DFT-r2SCAN run on TaLiO2 in P6_3/mmc, no. 194, (0001) surface (remark: with the H2O split) finished: adsorption energy for H2O bound to a cationic metal or metalloid centre = -1.02 eV, cation-site adsorption energy of H2O relative to that of NH3 = -0.41 eV